Simulation summary

Calculations on a free-standing 2D crystal of monoclinic Mo₅S₃Se₇ in Cm (thickness 1 layer) with DFT (LDA) (remark: doubtful: it includes the strain energy of another functional's geometry) yield a heat of formation of -0.75 eV/atom.
With DFT (LDA), we obtain for triclinic B₄TeSe₃S₄ in P1 a heat of formation of -0.16 eV/atom.
Calculations on orthorhombic WRuCu₂Al₆ in Amm2 with r2SCAN+SOC (remark: doubtful: it includes the strain energy of another functional's geometry) yield a heat of formation of -0.21 eV/atom.
With DFT (PBEsol), we obtain for La2Ni in C2/m a heat of formation of -0.20 eV/atom.
Calculations on rhombohedral Ca₂NH in R-3m with DFT (LDA) (remark: doubtful: it includes the strain energy of another functional's geometry) yield a heat of formation of -1.07 eV/atom.
With PET-MAD-S 1.6+D3(BJ) (machine-learned potential), we obtain for a free-standing 2D crystal of orthorhombic ZrSnTe₄ in Cmc2₁ (thickness 1 layer) a heat of formation of -0.57 eV/atom.
Calculations on triclinic ZnBi₂F₁₂ in P-1 with rVV10 yield a heat of formation of -2.00 eV/atom.
With SevenNet-0 (machine-learned potential), we obtain for Ta3Mo5 in I4/mmm a heat of formation of -0.24 eV/atom.
With DFT (r2SCAN), we obtain for triclinic Ag₄ZnCdSi₂S₄Se₄ in P1 a heat of formation of -0.50 eV/atom.
With hybrid DFT (HSE06), we obtain for monoclinic Ca₂CoTeO₆ in P2₁/c a heat of formation of -2.09 eV/atom.
Calculations on orthorhombic BaMgH₄ in Cmcm with DFT (r2SCAN) yield a heat of formation of -0.50 eV/atom.
With r2SCAN+SOC, we obtain for orthorhombic W₂B₃ in Imm2 (remark: doubtful: it includes the strain energy of another functional's geometry) a heat of formation of -0.28 eV/atom.